Simulation summary

According to r2SCAN, monoclinic Y5Tc2O12 in C2/m has a Curie Weiss temperature of -139 K.
At the r2SCAN level, La3Pt2Cu2Ge4 in Immm shows a field gradient Vzz (Pt) of -6.04 ×10²¹ V/m² and a field gradient's asymmetry (Pt) of 0.11.
At the HSE06 level, a disordered solid solution of Cd0.75Zn0.25GeP2 in I-42d shows a calculated gap bowing of 0.44 eV.
At the r2SCAN level, orthorhombic GdPtSn in Pnma shows a field gradient Vzz (Pt) of 10.2 ×10²¹ V/m² and a field gradient's asymmetry (Pt) of 0.55.
According to r2SCAN, trigonal SrCaAu2Ge2 in P-3m1 has a highest NQR line (Ge) of 1.55 MHz.
According to HSE06, rhombohedral BaAgF6 in R-3m has a calculated band gap of 0.93 eV.
According to r2SCAN+rVV10, AlSb(100)/InAs(100), lattice match 3 has a work of separation of 1.96 J/m² and an interface dipole of 0.18 eV.
At the HSE06 level, hexagonal TcBr3 (technetium(III) bromide) in P63/mcm shows a calculated band gap of 1.48 eV.
At the r2SCAN level, rhombohedral CuIrS2 in R-3m shows a field gradient Vzz (Ir) of 13.8 ×10²¹ V/m² and a field gradient's asymmetry (Ir) of 0.00.
At the r2SCAN+rVV10 level, monoclinic Y4ZnPTe2 in P2/m shows an energy above hull of 74 meV/atom, a cohesive energy of 4.80 eV/atom, a states at Fermi level of 0.47 per eV per atom, an unenhanced Sommerfeld coefficient of 8.80 mJ/(mol K²), a density of 5.56 g/cm³ and a formation energy with spin-orbit coupling of -1.341 eV/atom.
According to r2SCAN + SOC, tetragonal TiNi9Al2 in P4/mmm has a magnetic anisotropy constant of -0.039 MJ/m³ and a magnetic anisotropy energy of -0.0041 meV per magnetic atom.
At the r2SCAN+rVV10 with HSE06 band edges level, La on the Ba site (LaBa) in triclinic BaSb2F12 (barium hexafluoroantimonate) in P-1 (defect formation energy minimized over growth conditions) shows a formation energy with Fermi level at valence band top (charge +1) of -4.16 eV and a formation energy with Fermi level at valence band top (charge -1) of 7.06 eV.
At the r2SCAN level, tetragonal CaNiPtSi2 in I-4m2 shows a field gradient Vzz (Pt) of -3.78 ×10²¹ V/m², a field gradient's asymmetry (Pt) of 0.00 and a field gradient's asymmetry (Si) of 0.47.
According to r2SCAN, tetragonal Rh2AsO6 in P42/mnm has a spin wave stiffness of 216 meV Å² and an exchange stiffness of 0.92 pJ/m.
At the r2SCAN with HSE06 band edges level, Sb on Ge's site in BaGeO3 in P212121 (in the growth that favours it most) shows a formation energy with Fermi level at valence band top (charge +1) of -1.72 eV, a formation energy with Fermi level at valence band top (charge 0) of 1.84 eV and a formation energy with Fermi level at valence band top (charge -1) of 5.62 eV.
At the r2SCAN level, rhombohedral Ba7Bi(BO3)6 in R-3 shows an energy above hull of 0.0 meV/atom, a cohesive energy of 6.11 eV/atom and a formation energy with spin-orbit coupling of -2.816 eV/atom.